DFT results

An O atom (bonded to 2 In and 1 Ga; 3.99 Å from the defect) at an O vacancy (charge +2; the missing O was bonded to 4 In; nearest metals In at 2.1 Å, In at 2.2 Å, In at 2.6 Å, In at 2.9 Å and In at 3.5 Å) in non-crystalline In–Ga–Zn oxide with [In]:[Ga]:[Zn] = 2:1:1 was studied in r2SCAN (remark: not checked against measurements; a learned potential made the glass; without the cell's charged background, about 0.2 eV higher per unit of positive charge; with the core hole its sign may differ), where its initial-state O 1s binding-energy shift (relative to its element's mean in the defect-free film) equals -0.12 eV and its initial-state O 1s binding-energy shift (relative to the same atom without the defect) equals 0.19 eV.
The reaction aniline → C6H6N* + H* (by C-H scission) on clean Mo(110) surface (1.12 nm² cell) was studied in rev-vdW-DF2//r²SCAN+rVV10 (remark: not checked against measurements), where its reaction energy (from the separated reactants to the adsorbed products) equals -3.14 eV.
Ta on Zr's site beside an adatom of H in free-standing monolayer 1T-ZrS2 was studied in dielectric-dependent range-separated hybrid r²SCAN (remark: such values missed their lab check), where its transition level above valence band (+2/+1) equals 1.59 eV, its transition level below conduction band (+2/+1) equals 1.27 eV, its transition level relative to the vacuum level (+2/+1) equals -5.92 eV, its transition level above valence band (+1/0) equals 1.81 eV, its transition level below conduction band (+1/0) equals 1.05 eV and its transition level relative to the vacuum level (+1/0) equals -5.70 eV.
the gas-phase dissociation n-C6H14 → CH3CHCH2CH2CH2CH3 + H (parent molecule: hexane) was studied in ωB97M-V//ωB97X-D3(BJ) (remark: not checked against measurements), where its bond dissociation energy at 0 K equals 4.15 eV.